Computed values

Within hybrid DFT (HSE06), H_i defect in amorphous In-Zn oxide, cation ratio In:Zn = 1:3 (mean over 11 sites with 3 Zn around the hydroxyl's O) (remark: a learned potential made the glass; not checked against measurements) is found to have a lowest single-step proton hopping barrier between O atoms, charge state +1 of 0.61 eV.

interstitial H in amorphous In-Ga-Zn-O with an In:Ga:Zn atomic ratio of 2:1:2 (site mean) was studied in DFT (r2SCAN) (remark: a learned potential made the glass; not checked against measurements), where its lowest single-step proton hopping barrier between O atoms, charge state +1 equals 0.71 eV.

H interstitial in amorphous InGaZnO4 (cooling rate 270 K/ps) (site mean) was studied in hybrid DFT (HSE06) (remark: a learned potential made the glass; not checked against measurements), where its lowest single-step proton hopping barrier between O atoms, charge state +1 equals 0.69 eV.

an O vacancy holding one H in amorphous Ga-Zn oxide (Ga:Zn = 2:1) (mean over 11 sites with 2 Ga + 1 Zn around the site) was studied in hybrid DFT (HSE06) (remark: a learned potential made the glass; not checked against measurements), where its lowest barrier for a single H hop between metal atoms, charge state +1 equals 1.73 eV.

Within HSE06 (relaxed in HSE06), V_OH defect (one H inside an O vacancy) in a-In-Ga-Zn-O with In:Ga:Zn = 3:2:1 (site mean) (remark: a learned potential made the glass; not checked against measurements; in r2SCAN it would probably ionise first at some sites) is found to have a ΔE‡ of the lowest-barrier hop from H on metal to hydroxyl, defect charge +1 of 1.29 eV and a lowest barrier for a single H hop between metal atoms, charge state +1 of 1.59 eV.

V_O in a-In-Ga-Zn-O (In:Ga:Zn = 2:1:1) (O coordination 3 In + 1 Zn, mean of 6 sites) was studied in hybrid DFT (HSE06) (remark: a learned potential made the glass; not checked against measurements), where its minimum one-hop energy barrier for vacancy migration, charge +2 equals 0.58 eV.

an O vacancy holding one H in amorphous In-Zn oxide (In:Zn = 2:1) (mean over sites) was studied in HSE06 (relaxed in HSE06) (remark: a learned potential made the glass; not checked against measurements; in r2SCAN it would probably ionise first at some sites), where its ΔE‡ of the lowest-barrier hop from H on metal to hydroxyl, defect charge +1 equals 1.20 eV and its lowest barrier for a single H hop between metal atoms, charge state +1 equals 1.22 eV.

Within HISS, an O vacancy in amorphous In-Ga-Zn oxide (In:Ga:Zn = 1:1:2) (mean over sites) (remark: a learned potential made the glass; not checked against measurements; in r2SCAN it would probably ionise first at most sites; a larger cell would probably lower r2SCAN's barrier at most sites) is found to have a minimum one-hop energy barrier for vacancy migration, charge 0 of 2.09 eV.